orthorhombic BaSr₃Co₂Pd₂N₂ in Fmmm was studied in r²SCAN (remark: doubtful: the cell and its end members may not have kept one structure), where its energy of mixing ΔE_mix (reference states: Sr₂CoPdN and Ba₂CoPdN, both in space group P4/mmm) equals 11.11 meV atom⁻¹.